DFT results

Within r2SCAN molecular dynamics, one impact of a neutral 50 eV Kr atom on clean monoclinic HfO2(-111) surface (normal incidence, impact line 0.80 Å from an O atom 1.2 Å below the top and 1.59 Å from a Hf atom 1.2 Å below the top, slab at 0 K) (remark: one trajectory, not a mean) is found to have a maximum depth d_max of Kr below the topmost host atom (negative above it) of 2.62 Å, a r_min(projectile–Hf) over the trajectory of 1.82 Å, a r_min(projectile–O) over the trajectory of 1.72 Å, a maximum recoil energy Er,max of O slab atoms of 10.26 eV and a maximum recoil energy Er,max of Hf slab atoms of 7.61 eV.